* O2(ads) on clean Rh(111), non-dissociative adsorption, θ = 1.01 nm⁻²: vdW-DF2 shortest bond from adsorbate O to surface Rh 2.00 Å